Calculated properties

Ba2 Ir1 O6 Pd1 in Fm-3m (at the lattice parameters of Ba2IrNiO6) was studied in TM, where its magnetization M equals 0.3 μB per atom.